Formula; Symmetry; Case; Method; Remark; Result
CoTeI; Pmmn, No. 59; atomically thin sheet, 1 layer; rVV10; -; near-Fermi-level density of states (DOS, window half-width ≈ 0.2 eV) 0.479 states/eV per atom
CaCuSn; Pnma, No. 62; In at the Sn position (InSn), 1 in 8; HSE06; -; substitution energy 0.41 eV
CdSe; Fm-3m; -; PBEsol; -; near-Fermi-level density of states (DOS, window half-width ≈ 0.4 eV) 0.285 states/eV per atom
SnSb2Te4; R-3m; Cr substituting for Sb, 1 in 8; OFR2; -; "total magnetic moment per cell 2.999 μ_B; maximum local spin moment 3.200 μ_B"
TaIrZn₂; F4̄3m, No. 216; Ni at the Zn position (NiZn) (next to 4 Ir and 4 Zn), 1 in 16; r2SCAN; -; "a-axis length 6.174 Å; mean dopant-site bond length (CN = 8) 2.652 Å; lattice volume change on a per-atom basis -0.373 %"
LiCu2Si; Fm-3m; (110) surface, 8.0 Å film; r2SCAN; -; "average nearest-neighbor distance 2.430 Å; film thickness (nucleus to nucleus) 7.016 Å; closest atom–atom distance 2.390 Å"
Hf2Co2Zn; Immm; -; mBEEF; doubtful: it includes the strain energy of another functional's geometry; formation energy per atom -0.35 eV atom⁻¹
Ga₂Al₂PSb₂As; Pmm2, No. 25; -; GAM; doubtful: the gap is so narrow that the bands may be inverted; harmonic average of the effective mass of holes over crystal directions 0.110 m0
Hf₂Pd; Fd3̄m, No. 227; neutral vacancy on the Hf sublattice (VHf) (6-fold site), 24-atom cell, Pd-rich; TM; doubtful: it includes the strain energy of another functional's geometry; formation energy E_f 2.43 eV
MgCd₅Te₆; P4̄m2, No. 115; Cl at the Te position (ClTe) (site 1 of 3), 1 in 12; optPBE-vdW; doubtful: it includes the strain energy of another functional's geometry; substitution energy 0.05 eV
SrMgAu₂Ge₂ (112̄0); P3̄m1, No. 164; 4.4 Å film; TM; -; calculated band gap 0.00 eV
Hf₂VSnSe₈; P2/m, No. 10; -; rVV10; not the ground state; bulk modulus B_0 37 GPa